Computed values

Task: estimate the r²SCAN result for CaGa2As2 (space group P2/m, no. 10).
Answer: calculated bandgap 0.8 eV

Q: What does HSEsol give for Ge(TeO3)2 (space group P21/c, no. 14)?
A: The calculated bandgap is 5.4 eV.